First-principles data

Ga2TlCl7 [C2, monoclinic]; hybrid DFT (HSE06); calculated least direct gap 5.74 eV
antimony(III) oxyfluoride (SbOF) [P2_1/m, monoclinic]; hybrid DFT (HSE06); calculated least direct gap 4.41 eV
K2CsP [Fm-3m, cubic]; hybrid DFT (HSE06); calculated least direct gap 2.10 eV
GaSiS [P-3m1, trigonal]; hybrid DFT (HSE06); calculated least direct gap 1.74 eV; density 3.11 g/cm³
SnHfO4 [P2_12_12, orthorhombic]; hybrid DFT (HSE06); calculated least direct gap 4.93 eV; density 8.30 g/cm³; energy above competing phases 38 meV/atom
CsAlAs2O7 [P21/c]; hybrid DFT (HSE06); calculated least direct gap 5.49 eV
BrCl [Cmcm]; vdW-DF2; calculated least direct gap 1.42 eV
Ga5Pr3O12 garnet; hybrid DFT (HSE06) (remark: 4f levels left out); calculated least direct gap 4.86 eV; calculated band gap with spin-orbit coupling 4.85 eV